{"compound": "intermetallic WNi4Al3", "space_group": "I4/mmm, #139", "method": "GGA-PBEsol", "remark": "without LO-TO splitting", "highest phonon wavenumber at q = 0 (without LO–TO splitting) [1/cm]": 372}
{"compound": "intermetallic ZrPd2Cd", "space_group": "Fm-3m, #225", "method": "r²SCAN", "V/N [Å^3/atom]": 17.6}
{"compound": "hafnium molybdenum telluride (HfMoTe4)", "space_group": "P2, #3", "method": "vdW-DF", "V/N [Å^3/atom]": 31.3}
{"compound": "Ni5GeSi", "space_group": "P4/mmm, #123", "method": "r²SCAN", "room-temperature resistivity [uOhm cm]": 15.5}
{"compound": "Nb2Ti2CN2", "space_group": "Imm2, #44", "method": "SevenNet-0 (machine-learned potential)", "lowest Γ-point phonon frequency excluding acoustic modes (imaginary reported as negative) [1/cm]": 113.9}
{"compound": "CaRu2SiP", "space_group": "I4mm, #107", "method": "PET-OMat-S (machine-learned potential)", "bulk modulus B [GPa]": 118}
{"compound": "half-Heusler LuNiSb", "space_group": "F-43m, #216", "system": "pressure: 2 GPa", "method": "PET-OMAD-S (machine-learned potential)", "remark": "without LO-TO splitting", "highest phonon wavenumber at q = 0 (without LO–TO splitting) [1/cm]": 190}
{"compound": "Na2MoO2Te2", "space_group": "C2/c, #15", "method": "GGA-PBEsol", "formation energy [eV/atom]": -1.14}
{"compound": "yttrium indium telluride (YInTe2)", "space_group": "R-3m, #166", "method": "SevenNet-l3i5 (machine-learned potential)", "formation energy [eV/atom]": -0.97}
{"compound": "potassium magnesium hydride (K2MgH4)", "space_group": "I4/mmm, #139", "method": "r²SCAN", "lowest Γ-point phonon frequency excluding acoustic modes (imaginary reported as negative) [1/cm]": 114.9}
{"compound": "RbTlPdF3Br", "space_group": "Pm, #6", "method": "r²SCAN", "calculated lowest direct band-gap energy E_dir [eV]": 1.659}
{"compound": "intermetallic AgCuAl4", "space_group": "P3m1, #156", "method": "GGA-PBEsol", "remark": "doubtful", "electronic density of states near the Fermi level (within about 0.2 eV) [states/eV per atom]": 0.335}